Simulation summary

A H interstitial neighboring Ta at the W position in 2H-tungsten disulfide (2H polytype, experimental lattice constants, charge state 0) was studied in r²SCAN, where its 4-atom average of the S net atomic charge (Bader) at 2.3 Å from the defect center equals -0.71 e, its 2-atom average of the W net atomic charge (Bader) at 2.4 Å from the defect center equals 1.44 e, its mean net Bader charge of 2 sulfur atoms located 3.2 Å from the center of the defect (algebraically lower of 2 site types there) equals -0.74 e, its S Bader charge averaged over 2 atoms of the type with the higher signed value among 2 types 3.2 Å from the defect center equals -0.65 e, its 2-atom average of the W net atomic charge (Bader) at 3.3 Å from the defect center equals 1.34 e and its 2-atom average of the W net atomic charge (Bader) at 4.0 Å from the defect center equals 1.32 e.

Interstitial S (S_i) diffusion in ditantalum nitride (Ta2N) (P-31m) (in its stable configuration S displaces N and occupies its site, at the highest-energy transition state for 3D diffusion, S coordinated by 6 Ta and 1 N, host N off its regular sites) was studied in r²SCAN, where its partial charge on sulfur from Bader analysis equals -1.43 e and its sulfur atomic volume V from Bader partitioning equals 15.0 Å³.

An S atom (in C2H5S; bonded to C, and to Hf of the surface) of reacted EtSH (split into C2H5S (on Hf) and H (on O)) on pristine am-HfO2 surface (θ = 0.84 nm⁻²) was studied in r²SCAN on r²SCAN+rVV10 geometries (remark: one small patch, and a learned potential made the glass; other products may be lower), where its S Bader charge (ground state) equals -0.59 e, its final-state Bader charge of S, including the core-hole charge equals -0.32 e and its adsorbate Bader electron gain in the core-hole state (overstates charge transfer) equals 0.31.

Within r²SCAN, an additional S atom in a-Ti35Al15N50 (one simulation box, in the deepest energy well, surrounded by Ti at 2.32, 2.43, 2.52 and 2.55 Å) (remark: a most stable site has a host atom moved to another place, and a lower one may have been missed; a learned potential made the glass) is found to have an AIM charge of S of -1.19 e, an approximate partial volume of S of 8.6 Å³, a ΔM_tot upon adding one S atom of 1.27 μB and a maximum host-atom displacement (N atom) of 2.94 Å.

Within r²SCAN, a Zn vacancy neighboring a Zn vacancy in zinc-blende ZnS (F-43m) (charge state -2) is found to have a Q_S (Bader, single atom at r = 3.9 Å from the defect centre) of -0.90 e, a 2-atom average of the Zn net atomic charge (Bader) at 4.2 Å from the defect center of 0.92 e, a 2-atom average of the Zn net atomic charge (Bader) at 4.9 Å from the defect center of 0.93 e, a 2-atom average of the Zn net atomic charge (Bader) at 5.0 Å from the defect center of 0.93 e, a Q_Zn (Bader, single atom at r = 5.6 Å from the defect centre) of 0.93 e and a Q_Zn (Bader, single atom at r = 6.0 Å from the defect centre) of 0.91 e.

Within r²SCAN on r²SCAN+rVV10 geometries, an S atom (bonded to 2 C) of intact adsorbed thiophene on clean Ge(100)-p(2×2) with buckled dimers (θ = 0.78 nm⁻²) is found to have a S Bader charge (ground state) of 0.01 e.

An S atom (in SH; bonded to H, and to 2 Ga of the surface) of reacted H2S (split into SH (on Ga) and H (on O)) on pristine (010) facet of β-phase Ga2O3 (θ = 0.73 nm⁻²) was studied in r²SCAN on r²SCAN+rVV10 geometries (remark: the surface is metastable, as it has a lower form; other products may be lower), where its S Bader charge (ground state) equals -0.47 e, its final-state Bader charge of S, including the core-hole charge equals -0.29 e and its adsorbate Bader electron gain in the core-hole state (overstates charge transfer) equals 0.45.

Within r²SCAN, S at a vacancy trap on the Al sublattice of intermetallic Ni2Al3 (P-3m1) (most favorable of the nonequivalent Al sites, S surrounded by 5 Ni and 6 Al atoms) is found to have a partial charge on sulfur from Bader analysis of -0.90 e and a sulfur atomic volume V from Bader partitioning of 19.1 Å³.

Ti at the Mo position neighboring F at the S position in 2H-molybdenum disulphide (P6_3/mmc) (2H polytype, at the measured lattice, charge -1, atom: S with 1 Ti at 2.39 Å and 2 Mo at 2.41 to 2.42 Å, 2.4 Å from the defect) was studied in r²SCAN, where its net Bader charge on S in the ground state equals -0.74 e and its change in S Bader charge relative to the perfect crystal equals -0.11 e.

Within r²SCAN, interstitial S (S_i) diffusion in platinum (Pt) (Fm-3m) (at the highest-energy saddle point for 3D diffusion, S coordinated by 5 Pt) (remark: run without spin, though r2SCAN would give the crystal moments) is found to have a partial charge on sulfur from Bader analysis of 0.04 e and a sulfur atomic volume V from Bader partitioning of 10.4 Å³.

S on Ru's site in Ru (P63/mmc) (96-site supercell) was studied in r²SCAN, where its partial charge on sulfur from Bader analysis equals -0.54 e, its minimum S-Ru distance equals 2.36 Å, its displacement of S from the ideal lattice site equals 0.48 Å, its nearest-neighbour coordination of sulfur equals 6, its relaxation volume equals 1.4 Å³ and its lowest eigenvalue of the elastic dipole tensor equals 1.6 eV.

Within r²SCAN, interstitial S (S_i) diffusion in tantalum (Ta) (Im-3m) (at the highest-energy saddle point for 3D diffusion, S coordinated by 8 Ta) is found to have a partial charge on sulfur from Bader analysis of -1.50 e and a sulfur atomic volume V from Bader partitioning of 16.0 Å³.